HISS run on rhombohedral Cr3Cu2SbS8 (R-3m, #166) finished: max. atomic spin moment ms = 2.915 Bohr magnetons
DFT (PBEsol) run on Fr2NaFeCl6 (Fm-3m), (110) surface, 7.3 Å film (remark: doubtful: the result may have an error that comes from the set-up or the analysis) finished: max. atomic spin moment ms = 3.832 Bohr magnetons
PBEsol+SOC run on CaMnC2O6 (R-3) finished: max. atomic spin moment ms = 4.490 Bohr magnetons, maximum on-site orbital magnetic moment (absolute value) = 0.000 Bohr magnetons
PBEsol+SOC run on rhombohedral Mn2MgF6 (R-3, #148) finished: max. atomic spin moment ms = 4.553 Bohr magnetons, maximum on-site orbital magnetic moment (absolute value) = 0.000 Bohr magnetons
DFT (PBEsol) run on CuCo2As2O8 (P-1), (001) surface, 18.7 Å film finished: max. atomic spin moment ms = 2.585 Bohr magnetons
DFT (PBEsol) run on cubic SnCoRhTi (F-43m, #216), (110) face, film 6.5 angstroms in thickness (remark: not the ground state; doubtful) finished: max. atomic spin moment ms = 0.000 Bohr magnetons
r2SCAN meta-GGA run on tetragonal CuMgBa4Ge4O14 (P-4, #81) finished: max. atomic spin moment ms = 0.686 Bohr magnetons, energy relative to the composition-weighted average of Ba2CuGe2O7 and Ba2MgGe2O7 in their P-421m forms = 0.967 meV per atom
r2SCAN meta-GGA run on monoclinic MnScF5 (C2/c, #15) finished: max. atomic spin moment ms = 4.341 Bohr magnetons
r2SCAN meta-GGA run on trigonal InMnCsCl6 (P312, #149) finished: max. atomic spin moment ms = 4.573 Bohr magnetons
DFT (PBEsol) run on trigonal Cs3Cl2Br (P-3m1, #164), O dopant on a Cl site, 1/8 substitution (remark: doubtful: two programs disagree under PBEsol) finished: max. atomic spin moment ms = 0.963 Bohr magnetons
r2SCAN meta-GGA run on low-pressure Mg3BN3, Cr dopant on a B site, 1/8 substitution (remark: doubtful: the result may have an error that comes from the set-up or the analysis) finished: max. atomic spin moment ms = 2.228 Bohr magnetons
r2SCAN meta-GGA run on tetragonal NpNa4O5 (I4/m, #87) finished: max. atomic spin moment ms = 1.262 Bohr magnetons
r2SCAN meta-GGA run on rhombohedral RuScSr2O6 (R-3, #148), F dopant on an O site, 1/18 substitution (remark: not the ground state) finished: max. atomic spin moment ms = 1.635 Bohr magnetons
HISS run on trigonal NiMn2O8 (P-3, #147), sheet, 2-layer-thick film finished: max. atomic spin moment ms = 1.673 Bohr magnetons
r2SCAN+D3(BJ)-ATM run on monoclinic AlVO3 (P2_1/m, #11) (remark: not the ground state) finished: max. atomic spin moment ms = 1.683 Bohr magnetons
DFT (PBEsol) run on orthorhombic K3F2Br (Immm, #71), Te dopant on a Br site, 1/5 substitution (remark: doubtful: two programs disagree under PBEsol) finished: max. atomic spin moment ms = 0.744 Bohr magnetons
DFT (PBEsol) run on MgNiO2 (Pmmm) finished: max. atomic spin moment ms = 1.288 Bohr magnetons
HSE06 hybrid DFT run on hexagonal MnYMg14 (P-6m2, #187), neutral Mg vacancy (next to 10 Mg and 2 Y), supercell of 32 atoms (remark: doubtful: the result may have an error that comes from the set-up or the analysis) finished: max. atomic spin moment ms = 4.554 Bohr magnetons
r2SCAN meta-GGA run on hexagonal VCsI3 (P6_3/mmc, #194), (10-10) face, film 6.9 angstroms in thickness (remark: not the ground state) finished: max. atomic spin moment ms = 2.792 Bohr magnetons
HSE06 hybrid DFT run on Pb2RuBiO6 (P21/c), (001) surface, 12.5 Å film (remark: not the ground state) finished: max. atomic spin moment ms = 1.730 Bohr magnetons
HSE06 hybrid DFT run on EuTiO3Cl (C2/m) finished: max. atomic spin moment ms = 5.935 Bohr magnetons
r2SCAN meta-GGA run on tetragonal TiPbO3, Ga dopant on a Pb site, dopant: Ga, 25% (remark: doubtful: two programs disagree under PBEsol) finished: max. atomic spin moment ms = 0.392 Bohr magnetons
WC run on tetragonal Na2KCsTe2 (P4mm, #99), neutral Na vacancy, supercell of 24 atoms finished: max. atomic spin moment ms = 0.219 Bohr magnetons
HSE06 hybrid DFT run on trigonal MnNaCs2H6 (P-3m1, #164) finished: max. atomic spin moment ms = 1.786 Bohr magnetons